orthorhombic Sr3CeS7 in Imm2 by DD-r²SCANH with spin-orbit coupling -> computed energy band gap 2.05 eV
RbTmO2 in R-3m by DFT (r2SCAN) -> ρ 7.26 g/cc, formation energy ΔE_cp relative to the most competing phases -108 meV per atom
tetragonal BaSe3 in P-42_1m by r²SCAN+rVV10 -> ρ 5.52 g/cc, formation energy ΔE_cp relative to the most competing phases -43 meV per atom, cohesion energy 3.85 eV per atom; vs experiment: density = 5.52 g/cm³ (BaS3 type, X-ray powder diffraction)
rhombohedral Ti3Ni7Al5 in R3m by DFT (PBE) -> bulk modulus K 150 GPa